At the r2SCAN level, Tc9Sr7O27 (P-31m) shows a largest atomic moment of 1.26 μB, a magnetisation of 0.00 T and a size of the spin polarisation at Fermi level of 0.00 %.